DFT results

PET-MAD-S 1.6 (machine-learned potential) run on SnGe3STeSe2 in Aem2 (remark: doubtful: the cell's symmetry or starting geometry may have kept it from a lower structure) finished: heat of formation = -0.17 eV atom⁻¹
LDA run on MnRhCoAl in P-43m finished: heat of formation = -0.35 eV atom⁻¹